Computed values

Task: estimate the hybrid DFT (HSE06) result for Al replacing Zr neighboring Ge replacing Zr in m-zirconium dioxide (charge 0, spin 1/2, about C1 symmetry, nucleus: Zr with 7 O at 2.03 to 2.29 Å, 2.21 Å from the atom with the most spin) (remark: a lower, rearranged state exists).
Answer: quadrupole coupling eQVzz/h of ⁹¹Zr 34.0 MHz, field-gradient asymmetry η 0.35, net spin on the atom (in its Voronoi cell) -0.008 electrons, net s spin on the atom (in its PAW sphere) -0.001 electrons and net d spin on the atom (in its PAW sphere) -0.007 electrons

Task: estimate the hybrid DFT (HSE06) result for Ga on Hf's site next to Ti on Hf's site in HfZrO4 in Pc (polar orthorhombic phase, Hf and Zr in alternate (001) planes, charge 0, spin 1/2, about C1 symmetry, nucleus: Zr with 7 O at 2.03 to 2.29 Å, 3.53 Å from the atom with the most spin) (remark: not checked against measurements; a lower, rearranged state exists).
Answer: quadrupole coupling eQVzz/h of ⁹¹Zr -29.0 MHz and field-gradient asymmetry η 0.71